scission of surface-bound CCHCC(O)CH₂CH₂CC into surface-bound CCCH₂CH₂CO and CCHC on Ir(100) / rev-vdW-DF2 (remark: this method missed its lab check) / activation barrier from the adsorbed reactant: 1.04 eV
the reaction MoO2(acac)2* → MoO2(CH3C(O)CC(CH3)O)(acac)* + H* on Mo(110) precovered with 4.6 O per nm², 1.75 nm² cell, acac: acetylacetonate / RPBE//rev-vdW-DF2 / activation barrier from the adsorbed reactant: 0.70 eV / energy of the transition state relative to the gas-phase reactant: -1.31 eV / energy of the transition state less that on the clean surface, both relative to the gas: 0.73 eV
dissociation of adsorbed N₂H₄ into adsorbed NH₂NH and H on Rh(111) at an EtCp precoverage of 1.9 nm⁻², 1.57 nm² cell / RPBE//rev-vdW-DF2 / activation barrier from the adsorbed reactant: 1.12 eV / reverse activation barrier from the separately adsorbed products: 1.22 eV
the reaction Ru(acac)3* → Ru(acac)2* + acac* on Ru(10-15) precovered with 10.6 B per nm², 1.69 nm² cell, acac: acetylacetonate / r2SCAN+rVV10//rev-vdW-DF2 (remark: the same calculation in rev-vdW-DF2 missed its lab check on clean surfaces' barriers; the surface itself rearranges; the program warned about an electronic state; the search may have missed a lower arrangement of the layer; DFT didn't follow the whole path) / activation barrier from the adsorbed reactant: 0.71 eV